ordered Ga$_{0.6}$Al$_{0.4}$P$_{0.6}$Sb$_{0.4}$ (space group R3m) by r2SCAN -> density of states N(E) averaged over approximately E$_{F}$ ± 0.4 eV 0.029 states/eV per atom